DFT results

HSE06 ΔSCF on r2SCAN+rVV10 geometries gives a Br atom (bonded to Ti) of intact adsorbed TiBr4 on Al2O3(0001) (α phase, clean surface) (coverage 0.73 per nm²) (remark: not checked against measurements; partly dissociated, with a bond stretched by over 18%) a ΔBE(Br 3d5/2) vs. Br bonded to Ti in TiBr4(g) of -2.41 eV.

HSE06 gives oxygen vacancy near the Al2SiO5/GaN(0001) interface (5.0 Å into the amorphous Al2SiO5 from interface 1, the Ga face, (0001), of GaN against Al2SiO5, at a site bonded to 2 Al + 1 Si) (remark: one site in one model; a metastable level; this method missed its lab check; includes rebonding) a vertical charge transition level above the GaN VBM (charge 0 → +1) of -0.03 eV, a relaxation energy after the vertical transition from charge 0 to +1 of 2.01 eV and a configuration coordinate displacement ΔQ for the +1/0 transition of 16.6 amu^½ Å.

r2SCAN with a full core hole predicts that an O atom (neighbours Ga at 1.85 Å (which has 4 O), In at 2.10 Å (5 O), In at 2.18 Å (6 O); 3.98 Å from the defect) at an O vacancy (charge +2; the missing O was bonded to 3 Ga; nearest metals Ga at 2.0 Å, Ga at 2.2 Å, Ga at 2.3 Å, Ga at 3.2 Å and In at 3.5 Å) in amorphous indium-gallium oxide (1:1 In:Ga) (1 eV broadening, energy scale calibrated to ZnO's measured peak) (remark: not checked against measurements; a learned potential made the glass) has an O K-edge absorption intensity at the top of peak 1 of 3 (as a cross section) of 0.96 Mb, an O K-edge absorption cross section at the 2nd of 3 peaks of 0.88 Mb and a σ_peak (O K-edge XAS, peak 3 of 3) of 0.45 Mb.

harmonic transition-state theory on RPBE//rev-vdW-DF2 gives H loss from cyclo[CCCH2CHCHCHCHCH]* to the surface, giving cyclo[CCCH2CHCCHCHCH]* + H*, on Rh(100) a lg(k_fwd/s⁻¹) at 200 °C of 7.9, a lg(k_fwd/s⁻¹) at 300 °C of 8.8, a lg(k_fwd/s⁻¹) at 400 °C of 9.4 and a base-10 logarithm of the per-site reverse rate constant in s⁻¹ at 300 °C and unit coverages of 8.4.